First-principles data

a-SiCN:H with 39 at.% H (modeled as Si₃₆N₂₂C₂₈H₅₄), reaction Si-CH3 + HBr → Si-Br + CH4 of one molecule with one Si-CH3 bond, attack on Si bonded to 1 N and 3 C, cleaving one 1.87 Å bond to C that carries 3 H and 1 Si, at 111°, 111° and 112° to that bond, site chosen for low TS energy by PBE0-D3(BJ) on r²SCAN+rVV10 geometries (remark: the glass is a bond-switching model; the highest of 2 saddles; a higher saddle may lie on the way) => calculated E_LUMO − E_HOMO at Γ for the TS cell 5.35 eV